We ran HSEsol on Cu2ZnSnTeSe3 (Cm) (remark: the crystal is unstable) and found that its decomposition energy for Se(s) loss is 0.316 eV per Se atom. We ran r2SCAN+rVV10 on Zn5TeSe4 (I-4m2) (remark: the crystal is unstable) and found that its decomposition energy for Se(s) loss is 1.61 eV per Se atom. We ran r2SCAN+rVV10 on Rb2TeSe4 (C2/m) and found that its decomposition energy for Se(s) loss is 0.14 eV per Se atom. We ran HSEsol on Zn3TeSe2 (Cc) (remark: the crystal is unstable) and found that its decomposition energy for Se(s) loss is 1.682 eV per Se atom.